First-principles data

Ca₂Ti₂O₅Br₂ [I4/mmm] / r²SCAN+rVV10 / electron mass (in the ab plane) 0.61 m_e
C₇H₄N₂O₂S₂ [P2₁/c] / r²SCAN+rVV10 / electron mass (at 11° from the normal to the ab plane) 6.8 m_e / electron mass (at 11° from a) 16 m_e
C₆H₄Ag₂AsNO₆ [P2₁] / r²SCAN+rVV10 / electron mass (along b) 3.3 m_e / electron mass (along a) 11 m_e
La₃GaSe₆ [Cmc2₁] / r²SCAN+rVV10 / electron mass (along a) 0.77 m_e / electron mass (along c) 0.85 m_e / electron mass (along b) 1.6 m_e
Rb₂AgCl₃ [Pnma] / r²SCAN+rVV10 / electron mass (along b) 0.38 m_e / electron mass (along a) 0.49 m_e / electron mass (along c) 0.51 m_e
Ca₂TaMoO₆ [P2₁/m] / r²SCAN+U / electron mass (along b) 1.2 m_e / electron mass (along [101]) 4.2 m_e / electron mass (at 3° from [10−1]) 22 m_e
wurtzite ZnSe [P6₃mc] / r2SCAN / electron mass (in the ab plane) 0.14 m_e / electron mass (along c) 0.12 m_e; vs experimental value: ZnSe (F-43m): electron mass = 0.16 m_e (298 K, density-of-states); ZnSe (zincblende, F-43m): electron mass = 0.14 m_e (300 K)
Rb₂SeF₆ [P3̄m1] / r2SCAN / electron mass (in the ab plane) 1.4 m_e
Na3Cd2CoO6 [C2/m] / r²SCAN+U / electron mass (along b) 4.2 m_e / electron mass (along a) 7.8 m_e / electron mass (normal to the ab plane) 28 m_e
Bi2MgPdO6 [P21/c] / r2SCAN / electron mass (along c) 0.83 m_e / electron mass (along b) 1.1 m_e / electron mass (normal to the bc plane) 1.1 m_e
K₃P [P6₃/mmc] / r²SCAN+rVV10 / electron mass (in the ab plane) 0.23 m_e / electron mass (along c) 0.17 m_e
C₆H₄CuN₆O₂ [P2₁/m] / r²SCAN+rVV10 / electron mass (at 8° from a) 26 m_e
YTeAt [Pmmn] / r²SCAN+rVV10 / electron mass (along b) 0.55 m_e / electron mass (along a) 0.69 m_e / electron mass (along c) 1.3 m_e
Ca₅GeSb₂ [Pnma] / r²SCAN+rVV10 / electron mass (along b) 0.59 m_e / electron mass (along a) 0.82 m_e / electron mass (along c) 1.3 m_e
K₃Zn₂HF₆ [I4/mmm] / r2SCAN / electron mass (in the ab plane) 0.57 m_e / electron mass (along c) 0.66 m_e
MgAl₂H₈ [P3̄m1] / r²SCAN+rVV10 / electron mass (in the ab plane) 0.59 m_e / electron mass (along c) 4.4 m_e
Cu2HfTeSe2 [C2/m] / r2SCAN / electron mass (along b) 0.33 m_e / electron mass (at 13° from [101]) 1.4 m_e / electron mass (at 23° from c) 2.2 m_e
Rb₂Ga₂Se₃ [C2/m] / r²SCAN+rVV10 / electron mass (at 22° from [10−1]) 0.27 m_e / electron mass (along b) 0.29 m_e / electron mass (at 5° from [101]) 0.35 m_e
TeSeI₂ [Cm] / r²SCAN+rVV10 / electron mass (along b) 0.20 m_e / electron mass (at 14° from the normal to the ab plane) 0.35 m_e / electron mass (at 14° from a) 1.3 m_e
Tl₂CdUS₄ [P2/m] / r²SCAN+rVV10 / electron mass (at 4° from [10−1]) 0.85 m_e / electron mass (along b) 2.9 m_e / electron mass (at 5° from [101]) 8.7 m_e
FrScS₂ [R3̄m] / r²SCAN+rVV10 / electron mass (in the ab plane) 0.48 m_e / electron mass (along c) 0.63 m_e
Sr4PbSe5 [I4/m] / r²SCAN+rVV10 / electron mass (along c) 0.087 m_e
CuFeAu₂O₆ [C2/c] / r²SCAN+U / electron mass (at 3° from c) 1.9 m_e / electron mass (along b) 7.7 m_e / electron mass (at 3° from the normal to the bc plane) 8.6 m_e
ordered Mg₀.₅Hg₀.₅SiP₂ [I4̄] / r2SCAN / electron mass (in the ab plane) 0.29 m_e / electron mass (along c) 0.68 m_e